Computed values

Crystal, Space group, Case, Method, Remark, Result, experiment
VMn2Zn, "P4/mmm, No. 123", -, SOGGA, doubtful, density of states within about 0.4 eV of the Fermi level 0.657 states/eV per atom; spin polarisation near the Fermi level -23.36 %; largest spin moment on one atom 2.658 μB, -
TiTa2WN4, "P3m1, No. 156", "(11-20) surface, 7.2 Å slab", DFT-PBEsol, -, work function 4.40 eV, -
CdHg2SeTe2, "Cmc2_1, No. 36", "(010) surface, 3.9 Å slab", DFT-PBEsol, -, ionization energy 5.19 eV, -
Mn4Co3Ni, P4/mmm, "(110) surface, 10.0 Å film", MEAM (force field), -, surface energy 1.59 J/m2, -
Nb3B4, "Immm, No. 71", "(100) surface, 4.7 Å slab", DFT-HSE06, -, work function 4.33 eV, Nb3B4 (Immm): work function 3.88 eV (extrapolated to 0 K from linear high-temperature dependence)
chromium disulfide, "Pa-3, No. 205", "chlorine substitutional on sulfur (Cl_{S}), Cl doping level: 12.5%", DFT-r2SCAN, doubtful, spin polarisation near the Fermi level 67.17 %, -
Pd2Ni, "I4/mmm, No. 139", "(001) surface, 21.8 Å slab", DFT-HSE06, doubtful, work function 4.90 eV, -
β-PtO2, Pnnm, "(110) surface, 15.9 Å film", TASK, -, work function 6.88 eV, -
YLuSi2, "Pm, No. 6", -, DFT-HSE06, -, transverse speed of sound in a polycrystal 3.401 km/s; elastic Debye temperature 406.1 K, -
ZnIn4P4S, "R3m, No. 160", -, PBEsol+U, -, computed band gap 0.52 eV, -
InGaSe2, "P-6m2, No. 187", "magnesium substitutional on gallium (Mg_{Ga}) (next to 1 In and 3 Se), sublattice concentration 1/12", r²SCAN+D3(BJ), -, substitution energy -0.27 eV, -
copper germanium sulfide, "Imm2, No. 44", "bismuth substitutional on germanium (Bi_{Ge}), sublattice concentration 1/5", DFT (LDA), -, density of states within about 0.4 eV of the Fermi level 0.289 states/eV per atom, -
NaSrLaBr6, "P3, No. 143", "neutral vacancy on the bromine sublattice (V_{Br}) (next to 8 Br, 1 La, 1 Na and 2 Sr), 27 atoms/cell", DFT-PBEsol, -, net spin moment of the cell 1 μB; largest spin moment on one atom 0.250 μB, -
Mg4Zn3O7, "R3, No. 146", "neutral vacancy on the oxygen sublattice (V_{O}) (site 2 of 3), pure-element reservoirs, 28-atom supercell", DFT-PBEsol, -, defect formation energy 5.18 eV, -
antimony thiophosphate, "C222_1, No. 20", "(110) surface, 10.9 Å slab", TASK, "doubtful: the cells may differ in a second way, such as a distortion that only some of them made, so their differences needn't come from the stated change", computed band gap 2.95 eV, -
MnFe2Co2, Fmmm, "(001) surface, 9.9 Å film", MEAM (force field), -, surface energy 2.14 J/m2, -